{"formula": "Ru2ZnAl3", "sg": "P4/mmm", "case": "(110) surface, 8.8 Å film", "xc": "PET-MAD-S 1.6 (machine-learned potential)", "surface energy [J/m2]": 1.9}
{"formula": "InAg₂Mg₈", "sg": "Imm2", "xc": "r2SCAN+D3(BJ)", "volume [Å³/atom]": 21}
{"formula": "BSe", "sg": "R-3m", "case": "sheet, 1 layer", "xc": "r2SCAN+rVV10", "cleavage energy [J/m2]": 0.3}
{"formula": "W₂Nb₂S₇Te", "sg": "P3m1", "case": "neutral S-on-W antisite defect (S(W)) (site 2 of 2), 36 atoms per supercell", "xc": "rVV10", "remark": "doubtful: the cells may differ in a second way, such as a distortion that only some of them made, so their differences needn't come from the stated change", "density of states within about 0.4 eV of the Fermi level [states/eV per atom]": 0.409}